1. a-In–Ga–Zn–O with cation ratio In:Ga:Zn = 2:3:1, O atom (neighbours Ga at 1.87 Å (which has 4 O), Zn at 1.89 Å (4 O), In at 2.15 Å (6 O), In at 2.20 Å (6 O); 3.97 Å from the defect) at an O vacancy (charge 0; the missing O was bonded to 1 In and 2 Ga; nearest metals In at 1.3 Å, Ga at 1.8 Å, Ga at 2.4 Å, In at 3.3 Å and Zn at 3.5 Å): r2SCAN (remark: such values missed their lab check; a learned potential made the glass; the sign means little, as η is near 1) ¹⁷O NMR quadrupolar coupling parameter C_Q 1.06 MHz, EFG asymmetry parameter η 0.91
2. N_O substitutional defect near the Al2O3/Al0.25Ga0.75N(0001) interface, a-Al2O3/Al0.25Ga0.75N(0001) (Ga face) interface 1, site in the a-Al2O3 0.7 Å from the interface, 2 Al + 1 Ga neighbours: TASK (remark: one site in one model; the same calculation in HSE06 missed its lab check) effective correlation energy U_eff at charge state +2 0.35 eV, effective correlation energy U_eff at charge state +1 0.60 eV, effective correlation energy U_eff at charge state 0 1.29 eV
3. HI on EtCp-precovered Rh(111) (1.9 EtCp/nm²), in-plane cell area 1.57 nm²: optB88-vdW//rev-vdW-DF2 (remark: the same calculation in rev-vdW-DF2 missed its lab check on clean surfaces) binding energy to the surface (negative if bound) -0.57 eV
4. bare p(2x2) Ge(100) slab with buckled Ge–Ge dimers, band of the rock of CH3 bonded to N (the 2nd highest in wavenumber of 3 such; 4 modes per cell) at the reacting site after the step Hf(NMe2)4 → Hf(NMe2)3* + NMe2*, in-plane cell area of 1.3 nm²: PBEsol (remark: another conformer than in r2SCAN+rVV10; the product may have lower forms) intensity-weighted mean harmonic frequency 1097 1/cm
5. the reaction IrF6* → IrF5* + F* on Ir(111) precovered with 21.3 B per nm², 1.03 nm² cell: harmonic transition-state theory on optB88-vdW//rev-vdW-DF2 (remark: the same calculation in rev-vdW-DF2 missed its lab check on clean surfaces' barriers; the surface itself rearranges; the search may have missed a lower arrangement of the layer; may be too fast, as any rise to the separated fragments isn't counted) log10 of the probability of reaction per surface impingement from the gas at 300 °C 0.0
6. a single In adatom at a close-packed step of Ag(100): RPBE E(step foot) − E(terrace) -0.189 eV
7. SiO2(101) (α-cristobalite, single SiOH: 4.9 nm⁻²), O atom (in BrHOSb; bonded to H and Sb; accepting an H bond from O, donating an H bond to O) of the adsorbed product of the step O-SbBr2* + H2O → O-SbBr(OH)* + HBr (earlier: SbBr3 binds at O-H and loses Br as HBr), adsorption density 0.61 nm⁻²: r²SCAN on r²SCAN+rVV10 geometries (remark: the product may have lower forms) ground-state q_Bader(O) -1.28 e
8. Ba,Mo-codoped polar orthorhombic ZrO2 (Pca2₁) with 3.12% Ba and 3.12% Mo on the cation sites, no applied stress, one SQS realization with cell contents Zr30BaMoO64: r2SCAN (remark: not checked against measurements) tr(ε∞)/3 5.07
9. amorphous Ta2O5, one Ne atom: rev-vdW-DF2 on r²SCAN+rVV10 geometries (remark: not checked against measurements; a learned potential made the glass; in some cells the top is approximate, as no saddle converged, or the barrier is only a lower bound for its path) median Ea for permeation (highest transition state on the easiest route through the glass vs. the free gas, n = 5 cells) 1.58 eV, median diffusion barrier over 5 cells (highest point on the lowest-barrier path through the glass, relative to the lowest-energy site) 1.58 eV
10. a-In–Ga–Zn–O with cation ratio In:Ga:Zn = 1:1:2, O atom (bonded to 2 Ga and 1 Zn; 3.29 Å from the defect) at an O vacancy (charge +2; the missing O was bonded to 1 In, 1 Ga and 1 Zn; nearest metals In at 2.2 Å, Ga at 2.3 Å, Zn at 2.4 Å, Zn at 3.2 Å and Zn at 3.3 Å): r2SCAN (remark: such values missed their lab check; a learned potential made the glass) ¹⁷O NMR quadrupolar coupling parameter C_Q 3.10 MHz, EFG asymmetry parameter η 0.57
11. diamond cubic Si (space group Fd-3m, No. 227), S at a substitutional site next to Pt at a substitutional site, charge +1, spin 1/2, about C1 symmetry, nucleus: Si with 4 Si at 2.35 to 2.36 Å, 5.94 Å from the atom with the most spin: HSE06 Voronoi atomic spin population ρ 0.033 electrons, PAW-sphere s spin population of the atom 0.003 electrons, local p-channel spin population (PAW-sphere projection) 0.013 electrons, d contribution to the site's PAW-sphere spin magnetisation 0.001 electrons
12. cubic SrTiO3 (Pm-3m) with Ta on 3.7% of the Ti sites (6.2×10²⁰ cm⁻³), periodic array of neutral dopants, at the undoped r2SCAN lattice, no spin-orbit coupling: LAK on r²SCAN geometries (remark: not checked against measurements; forms that distort the whole host were lower) penetration of the Fermi level into the conduction band 0.110 eV